Computed values

According to PET-MAD-S 1.6 (machine-learned potential), rhombohedral Al2O3 [R3m] (-1.5% uniaxial strain along [11-20]) has an energy relative to the unstrained cell of 1.750 meV/atom and a uniaxial stress, positive in tension of -4.070 GPa.

At the PBE+D3(BJ) level, trigonal HfSSe [P3m1] (+1.5% biaxial strain in the (0001) plane) shows an energy relative to the unstrained cell of 4.118 meV/atom and a mean in-plane stress, positive in tension of 2.185 GPa.

According to EAM (force field), orthorhombic Ni8PtCoFe2 [Amm2] (-1.2% uniaxial strain along [001]) has an energy relative to the unstrained cell of 1.070 meV/atom and a uniaxial stress, positive in tension of -2.627 GPa.

According to PET-MAD-S 1.6 (machine-learned potential), monoclinic Co2SbAsS2 [P21] (-1.6% biaxial strain in the (001) plane) has an energy relative to the unstrained cell of 7.343 meV/atom and a mean in-plane stress, positive in tension of -4.895 GPa.